Simulation summary

With GGA-PBEsol, we obtain for diffusion of the pair of substitutional Sb and a vacancy on Si sites along the (114)[1-10] symmetric tilt grain boundary in C11b MoSi2 (remark: not checked against measurements) a diffusion barrier along [1-10] of 3.47 eV, a diffusion barrier along [22-1] of 4.34 eV, a lowest-direction migration energy relative to bulk of 2.49 eV and a migration barrier in the easiest direction minus the bulk's, plus the segregation energy of -0.85 eV.
With r2SCAN ΔSCF on r2SCAN+rVV10 geometries, we obtain for a C atom (in C3H9Si; bonded to 3 H and Si; one of 3 alike) of reacted SiMe3Cl (split into C3H9Si (on O) and Cl (on Al)) on (1-102) face of alpha-phase Al2O3, hydroxylated to 4.1 terminally bound and 4.1 bridge-bonded OH per nm² (0.82 nm⁻² coverage) (remark: not checked against measurements; other products may be lower) a ΔBE(C 1s) vs. C bonded to 3 H and 1 Si in Me3SiCl(g) of -0.67 eV, an initial-state part of the C 1s shift relative to C bonded to 3 H and Si in gaseous SiMe3Cl of 0.07 eV and a ΔEFS, final-state part of the C 1s CLS referenced to C bound to 3 H and Si in gaseous (CH3)3SiCl of -0.74 eV.
Calculations on the complex formed by substitutional Ga and substitutional S (GaGe–SGe) in Ge (experimental lattice constants, q = +1) with r²SCAN (remark: such values missed their lab check; one k-point can split like atoms by about 0.3 eV) yield a germanium 2p initial-state chemical shift in binding energy, referenced to the perfect lattice and averaged over the 3 atoms in the lower-valued of 2 distinct sets lying 3.1 Å from the centre of the defect of -0.12 eV, an initial-state Ge 2p core-level binding energy shift relative to the pristine crystal, averaged over 3 atoms at 3.1 Å from the defect center (higher value of 2 inequivalent site types at that distance) of 1.01 eV, a Ge 2p binding-energy shift from the defect-free crystal in the initial-state approximation (average of 4 atoms 4.2 Å from the defect center) of 0.29 eV, a Ge 2p binding-energy shift from the defect-free crystal in the initial-state approximation (average of 3 atoms 5.0 Å from the defect center) of 0.09 eV and a Ge 2p binding-energy shift from the defect-free crystal in the initial-state approximation (average of 3 atoms 5.1 Å from the defect center) of 0.30 eV.
Calculations on Al3Pd2 (P-3m1, #164) with PBEsol + non-self-consistent spin-orbit coupling on rescaled r2SCAN geometries (remark: not checked against measurements) yield a ballistic conductance per cross-sectional area of the bulk crystal for [1-210] transport at 300 K of 0.555 ×10¹⁵ S/m².
With harmonic transition-state theory on optB88-vdW//rev-vdW-DF2, we obtain for MoCl5* dissociation to MoCl4* + Cl* on H/Mo(321) with 10.8 H atoms/nm² (1.11 nm² surface supercell) (remark: the same calculation in rev-vdW-DF2 missed its lab check on clean surfaces' barriers; the saddle has no imaginary mode on a rigid slab; the layer rearranges into a higher form than its reference, and a lower one may exist; any barrier to entering the layer is left out; may be too fast, as any rise to the separated fragments isn't counted; further bonds break past the saddle) a log10 of the reactive sticking probability at 300 °C, assuming no blocking by the layer of 0.0.
With r²SCAN, we obtain for an O atom (bonded to 4 In; 3.38 Å from the defect) at interstitial H (charge +1; as a hydroxyl; nearest metals In at 2.4 Å, In at 2.6 Å, In at 2.7 Å, Ga at 2.8 Å and Ga at 2.8 Å) in amorphous In-Ga-Zn oxide (In:Ga:Zn = 4:1:1) (remark: such values missed their lab check; a learned potential made the glass; includes a lasting rearrangement of the glass) a ¹⁷O quadrupolar coupling constant C_Q of -1.41 MHz and an electric field gradient asymmetry parameter of 0.53.
With HISS, we obtain for Ti-site Co (CoTi) in anatase O2Ti (I41/amd, #141) (N↑ − N↓ equivalent to 3 μB at q = +2 and 2 μB at q = +1, higher-lying local minimum at q = +2) (remark: the same atoms are lower as another defect; other motions may carry the capture; such barriers missed their lab check, and real ones can be far lower) a Marcus electron-capture barrier, q = +2 of 0.90 eV.
With PBE0-D3(BJ)//ωB97X-D3(BJ), we obtain for the gas-phase protolysis WO(OH)F3 + H2O → WO(OH)2F2 + HF (remark: the same calculation in ωB97M-V missed its lab check on activation energies; the saddle lies below the separated products) a Δ‡H at 298 K (singlet PES, referenced to separated reactants) of -0.2 kJ/mol.
With PBEsol ΔSCF on HSE06 geometries, we obtain for an N atom (bonded to 4 Ga at 1.95 to 1.97 Å; 3.2 Å from the defect's centre; 3.5 Å into the GaN from the interface) at an N vacancy (charge 0; spin moment 1 μB; 4.4 Å into the GaN from the interface) in a stack of SiO2 layer on the (1-100) surface of GaN (remark: atoms' shifts narrowly missed their lab check; one small model of the interface) a N 1s core-level shift in the initial-state approximation, with respect to the same atom in the absence of the defect of -0.03 eV and a N 1s chemical shift due to final-state effects, relative to the same atom in the defect-free system of -0.15 eV.
With PBEsol on r2SCAN geometries, we obtain for Ir migration by the vacancy mechanism in Ni2Si (Pnma) (on Ni's site, paired with a vacancy of Ni, axes b < a < c) (remark: not checked against measurements) a solute–vacancy binding energy (positive = attractive) of 0.15 eV.
With B3LYP-D4/C-PCM with no outer waters, we obtain for the aqueous [Ce(H3SiO4)2(H2O)6]⁺ ion (square antiprismatic, doublet, ligand bound by 2 O, protonated at O ×6; ligand, in any protonation state: silicate) a bond length r(O-H) at the H bearing the most positive charge of 0.969 Å, an E_ZPE of 623.3 kJ/mol and a coordination number of Ce of 8.
Calculations on the dissociation of adsorbed RhCl(CO)2 into adsorbed Rh(CO)2 and Cl on Cl-precovered Rh(211) (5.6 Cl atoms per nm²) (1.07 nm² surface supercell) with RPBE//rev-vdW-DF2 (remark: any barrier to entering the layer is left out; no saddle, and the path may rise further) yield a top of the proposed energy profile, with the gas-phase reactant as the zero of energy of -0.67 eV.
With HSE, we obtain for Nb at the position of one Al atom in amorphous Al2O3 between Ru(0001) electrodes (2.1 Å from the outermost atomic plane of the electrode at interface 1, coordinated by 3 O and 2 Ru, 10.5×10¹³ cm⁻²) (remark: one site in one model; run without spin; a hybrid's energy for a metal is a doubtful reference; not checked against measurements) a formation energy at the electrode's Fermi level (against bcc Nb and fcc Al) of 1.52 eV.
With DD-r2SCAN, we obtain for a native As interstitial (As_i) in AsGa (N↑ − N↓ equivalent to 0 μB at q = +1 and 1 μB at q = 0, higher-lying local minimum at q = 0) a ΔQ (+1/0) of 13.50 amu^½ Å and a maximum ionic displacement between the +1 and 0 charge states of 0.76 Å.
With r2SCAN+rVV10, we obtain for a C atom (bonded to O and Mo, and to N of the surface; one of 2 alike) of intact adsorbed Mo(CO)6 on clean β-Si3N4(0001) slab (0.67 nm⁻² coverage) (remark: the surface is metastable, as it has a lower form; at best metastable, as a reacted form is lower) a d(C–O) of 1.37 Å, a d(C–Mo) of 2.18 Å, a d(C–N_surf) of 1.35 Å and a vertical offset Δz from the highest non-H atom of the pre-adsorption surface of 0.8 Å.
With LAK on r2SCAN geometries, we obtain for a Ga atom (bonded to 4 O; 3.61 Å from the defect) at interstitial H (charge +1; as a hydroxyl; nearest metals Ga at 2.3 Å, Zn at 2.4 Å, Zn at 2.5 Å, Zn at 2.7 Å and Ga at 2.9 Å) in amorphous In-Ga-Zn oxide (In:Ga:Zn = 1:3:2) (remark: such values missed their lab check; a learned potential made the glass; includes a lasting rearrangement of the glass) a ⁷¹Ga quadrupole coupling constant (C_Q) of -6.2 MHz.
Calculations on a Ga atom (neighbours O at 1.80, 1.86 and 1.87 Å; nearest metal Zn at 2.66 Å; 2.66 Å from the defect) with the most spin in its sphere at an O vacancy holding one H (charge 0; as H on metal; the missing O was bonded to 2 In and 2 Zn; nearest metals In at 2.0 Å, Zn at 2.2 Å, Zn at 2.2 Å, In at 2.2 Å and Ga at 2.7 Å) in low-density a-InGaZnO4 model with ρ = 5.24 g·cm⁻³ with LAK on r2SCAN geometries (remark: a learned potential made the glass; it may ionize in a larger cell; this form is never the stable one in HSE06) yield an integrated s spin density within the atom's PAW sphere of 0.082 electrons, a np↑ − np↓ within the atomic PAW sphere of 0.096 electrons and a d contribution to the atomic spin moment inside the PAW sphere of 0.015 electrons.
Calculations on a C₃-back-bonded Si dangling bond near the polar-face interfaces of nitrided SiO2 with 4H-SiC (0.7 Å into the 4H-SiC from interface 1, the Si face, (0001), of 4H-SiC against nitrided SiO2, total charge 0, reaction: Si-H + HF → Si-F + H2) with HISS + transition-state theory with a kT/h prefactor (remark: one path at one site in one model; not checked against measurements) yield a log10 of the forward rate constant (s⁻¹) from the ZPE-corrected barrier at 125 °C of -9.2 and a log10 of the forward rate constant (s⁻¹) from the ZPE-corrected barrier at 400 °C of 0.0.
Calculations on an extra Ni atom in amorphous ZrO2 (charge +2, mean over cells) with PBEsol on r2SCAN geometries (remark: not checked against measurements; a learned potential made the glass; a lower path may be missing; an electronic state is unsure) yield a ΔE‡ for 10 Å migration from the lowest-energy site of 2.51 eV.
Calculations on InMe3 adsorbed on bare InAs(110) (coverage 0.64 per nm², intact) with HSE06-D3//r2SCAN+rVV10 (remark: the same calculation in r2SCAN+rVV10 missed its lab check; partly dissociated, with a bond stretched by over 18%; at best metastable, as a reacted form is lower in r2SCAN+rVV10) yield an adsorption energy (negative if bound) of -1.47 eV.
With rev-vdW-DF2, we obtain for IrCl(CO)3 adsorbed on Si-terminated IrSi(011) (axes b < a < c) precovered with 7.6 CH3 per nm² (1.57 nm² surface supercell) (remark: this method missed its lab check on clean surfaces; an adsorbed state may be short-lived; it may split as it lands; it binds differently on the clean surface) a change in adsorption energy relative to the clean surface (positive = weaker binding) of 2.48 eV.
Calculations on the band of the O-H stretch of weakly hydrogen-bonded OH bonded to Si (the higher in wavenumber of 2 such; one mode per cell) at the reacting site before the step In-O-H* + HfCl4 → In-O-HfCl3* + HCl (earlier: InMe3 binds at O-H and loses Me as CH4, then H2O replaces the grafted group's Me with OH, releasing CH4 (twice)) on α-cristobalite SiO2(101) with 4.9 single silanols per nm² (1.6 nm² cell) with rev-vdW-DF2 yield an average bond length for the stretching mode of 0.976 Å.
With GGA-PBEsol, we obtain for Al3Sc (Pm-3m, #221) (L1₂, (111) plane, [-1-12] shear direction, other stresses zero) (remark: past the first instability in r2SCAN) a τ_true at shear strain γ = 21% of 10.5 GPa, a τ_true at shear strain γ = 24.5% of 11.2 GPa, a τ_true at shear strain γ = 28% of 11.7 GPa, a τ_true at shear strain γ = 31.5% of 11.9 GPa and a τ_true at shear strain γ = 35% of 11.6 GPa.
With r2SCAN on r2SCAN+rVV10 geometries, we obtain for a freestanding Hf0.5Zr0.5O2 membrane with (001) faces and 6 cation layers, derived from the antipolar orthorhombic Pbca polymorph (indexed on a 10.0 × 5.2 × 5.1 Å cell, Hf and Zr in alternate planes, bare, doped with 1 La for Hf and 1 interstitial H per 53 Å² cell, dopants in the outermost cation layer) (remark: the same calculation in r2SCAN+rVV10 missed its lab check; includes a lasting rearrangement of the host; includes a rearrangement of a face with the dopants in the middle) a ΔE_seg referenced to the film's central layers (negative if exothermic) of -2.865 eV per La.